Calculated properties

r²SCAN gives Sc2V4Ga3C3 (space group C2/c) a Ga 4p orbital occupancy per atom of 2.5, an occupied Ga 4p band centre relative to E<sub>F</sub> of -3.47 eV, a C 2p orbital occupancy per atom of 3.3 and an occupied C 2p band centre relative to E<sub>F</sub> of -4.03 eV.

HSE06 gives ruarsite (RuAsS) (space group P2<sub>1</sub>/c) a calculated E<sub>g</sub>^dir of 1.94 eV and a calculated fundamental gap including spin–orbit effects of 1.54 eV. Experiment gives RuAsS (P21/c) an optical gap of 1.2 eV (arsenopyrite type, 298 K, approximate, diffuse reflectance).

r²SCAN gives ScPdZn (space group I4mm) a CIELAB lightness L* of 73, a CIELAB a* of -3, a CIELAB b* of 7 and a chroma (C*<sub>ab</sub>) of 7.

r2SCAN+rVV10 gives ZnSrPBr (space group R-3m) a Zn 3d orbital occupancy per atom of 10, a zinc 3d band centre (filled states only, valence band top at zero) of -6.84 eV, a P 3p orbital occupancy per atom of 4.8, a phosphorus 3p band centre (filled states only, valence band top at zero) of -2.25 eV, a Br 4p orbital occupancy per atom of 5.7 and a bromine 4p band centre (filled states only, valence band top at zero) of -2.99 eV.